Simulation summary

formula; space group; system; method; remark; result
isolated Kr⁰–Tc⁰ atom pair; -; lowest-energy spin-unrestricted solution found; scalar-relativistic r²SCAN; -; "net number of unpaired electrons at 2.2 Å 5; net number of unpaired electrons at 2.4 Å 5; net number of unpaired electrons at 2.6 Å 5; net number of unpaired electrons at 2.8 Å 5; net number of unpaired electrons at 3 Å 5"
α-quartz SiO2; P3_221, #154; interstitial potassium, net spin moment: 1 μB for charge 0, 0 μB for charge -1, metastable defect configuration for charge -1; HISS; "one charge is never the lowest (negative U); one vibration describes it poorly; such values missed their lab check"; "Huang-Rhys parameter for charge state 0, from the relaxed geometry of charge state -1 100; energy of the effective phonon mode at charge 0, 1D configuration coordinate for the 0/-1 transition 34 meV; Huang-Rhys parameter for charge state -1, from the relaxed geometry of charge state 0 40; energy of the effective phonon mode at charge -1, 1D configuration coordinate for the 0/-1 transition 52 meV; emission linewidth at 0 K for hole capture by the -1 charge state 0.62 eV"
NH2/NH-terminated amorphous Si3N4 (4.3 NH2/nm², 4.3 NH/nm²); -; "reaction [CH3O3S]* + MoO2Cl2 → Cl* + [CH3O3S]MoO2Cl at a full inhibitor layer of methanesulfonic acid (bound by MeSO3H + NH2* → CH3SO3* + NH3; 3.4 per nm²), 1.16 nm² supercell, gas pressure 10 Pa"; transition-state theory on ωB97M-V//r²SCAN+rVV10; "not checked against measurements; from a constrained structure, not a true saddle; its edge-sharing tetrahedra may be unusually reactive; one patch of a glass that a learned potential made; the slab has a lower form; with estimated vibrations"; log10 of the forward rate constant from the adsorbed state (s⁻¹) at 400 °C -5.1
MeCHO adsorbed on Si0.5Ge0.5(100)-(2×1), with one H on each dimer atom; -; non-dissociative adsorption, θ = 0.82 nm⁻²; rev-vdW-DF2//r²SCAN+rVV10; "not checked against measurements; one random arrangement of the alloy; at best metastable, as a reacted form is lower in r2SCAN+rVV10"; ΔE_ads (negative means binding) -0.28 eV
a free-standing (001) film of 6 cation layers cut from polar orthorhombic (Pca21) ZrO2; -; polar axis c, with 2 HCl taken up on each face per 27 Å² cell, faces named by its polarization as cut; r²SCAN+rVV10; "not checked against measurements; the film left that phase as it relaxed, and what it became depends on the search"; "mean bond length of Cl bound to 1 cation (at the polarization's positive face) 2.41 Å; mean Bader charge of Cl bound to 1 cation (at the polarization's positive face) -0.63 e; avg. O bond length (O CN = 4, positive polar face) 2.18 Å; average Bader charge of 4-fold coordinated O on the positive polar surface -1.34 e; mean bond distance to the cations for 2-coordinate OH on the positively polarised face 2.19 Å; mean Bader charge on OH bonded to 2 cations at the positive polar face -0.68 e"
B1-MgO/B1-CaO (001) superlattice; -; sublayers of 1 and 1 cation planes, respectively, stress-free P4/mmm structure; DFT (PBEsol); not checked against measurements; "lowest optical phonon frequency at q = 0 (8-atom cell, no non-analytic correction) 116 cm⁻¹; frequency of the hardest optical Γ mode in the 8-atom cell with no LO-TO correction 500 cm⁻¹"
Si dangling bond backed by two Si and one Ge near the interface of the HfO2/SiO2 stack on Si0.5Ge0.5(001) strained to Si; -; 0.6 Å from interface 1 into the Si0.5Ge0.5, whose upper (001) face abuts SiO2; HSE06 hybrid DFT; one site in one model; "total spin magnetic moment (q = -1) 0.00 μB; shortest interatomic distance from the Si atom to a bonded neighbor, Si, charge state -1 2.402 Å; q_IAO(Si), charge state -1 -0.27 e"
Mn_Ti–V_O pair at a (100)-oriented 180° domain wall of tetragonal PbTiO3; -; with a and b clamped to SrTiO3, charge 0, defect at (0.5, 0.5, 0.5) and (0.5, 0.5, 0) of the non-polar parent's cell, one defect per 65 Å² of wall; r²SCAN+rVV10; "not checked against measurements; the defect partly reverses its neighbours"; absolute energy difference between the two domains 0.280 eV
CF2 adsorbed on hydroxylated rutile SnO2(110), with 4.7 terminal OH and 4.7 bridging OH per nm²; -; coverage 0.78 per nm², intact; r²SCAN+rVV10; "at best metastable, as a reacted form is lower in r2SCAN+rVV10; a bond of the surface opens"; "shortest adsorbate–surface C–Sn distance 2.22 Å; shortest adsorbate–surface C–O distance 1.32 Å; shortest donor-H-to-acceptor distance in O-H···F hydrogen bonds from the surface 2.11 Å; largest change in C–F bond distance upon adsorption 0.089 Å"
gaseous SiMe3(OPh); -; name: trimethyl(phenoxy)silane; binary-encounter-Bethe (BEB) theory on Hartree-Fock orbitals with an ωB97M-V threshold; not checked against measurements; "total ionisation cross section σ_ion for 10 eV electrons 0.424 Å²; total ionisation cross section σ_ion for 12 eV electrons 1.22 Å²; total ionisation cross section σ_ion for 15 eV electrons 3.12 Å²; total ionisation cross section σ_ion for 20 eV electrons 8.37 Å²; total ionisation cross section σ_ion for 30 eV electrons 16.4 Å²; total ionisation cross section σ_ion for 50 eV electrons 23.3 Å²"
wurtzite Al0.75Sc0.25N alloyed with In at 12.5% of the cation sites; -; σ = 0, single SQS configuration, Al30Sc12In6N48; DFT-LDA; -; "static dielectric constant in the c-plane, strain-clamped 9.82; static dielectric constant parallel to c at constant strain, ε_∥^S 12.66"
gas-phase reaction InCl2(NHEt) → InHCl2 + HN=CHMe; -; -; PBE0-D3(BJ); not checked against measurements; "enthalpy of activation, ΔH‡, at T = 298 K for one step 142.7 kJ mol⁻¹; Δ‡S (one step, 298 K, 1 bar) -12 J/(mol K)"
polar o-phase (Pca21) HfO2 (010) film with 6 layers of metal ions and vacuum on both sides; -; c-axis polarization, NH-for-O substitution on both sides of the slab (2 per side, cell area 26 Å²); one-shot HSE06 on r²SCAN+rVV10 orbitals and geometries; "not checked against measurements; sensitive to the arrangement of H"; ionisation energy minus that of the adsorbate-free film (taken from the bulk valence band edge, mean of both sides) -1.88 eV
oxygen vacancy near the Al2O3/GaN(0001) interface; -; 1.1 Å into the amorphous Al2O3 from interface 1, the Ga face, (0001), of GaN against Al2O3, at a site bonded to 2 Al + 1 Ga, Fermi level at the VBM of GaN, against O2 molecules; HISS; "one site in one model; includes a wider rearrangement of the stack; not converged with the cell's size; not checked against measurements"; E^f (q = +1) 3.17 eV
a-Al2SiO5; -; reaction Si-O + NH3 → Si-NH2 + H-O of one molecule with one Si-O bond, lowest obtained in a survey of bonds of the same type; r²SCAN+rVV10; "barely checked against measurements; a learned potential made the glass; probably about 0.2 eV too low, to judge by coupled cluster on molecules; the search is unsure in glasses with a metal; the attacked bond doesn't fully break"; transition state energy E_TS (referenced to the free gas and pristine glass) 0.52 eV
surface step cyclo[CH(SiI2)CHCHCHCH]* → (Cp)* + SiI2* on the Si-terminated C54-TiSi2(111) surface; -; -; rev-vdW-DF2; this method missed its lab check; reaction barrier measured from the adsorbed reactant 0.37 eV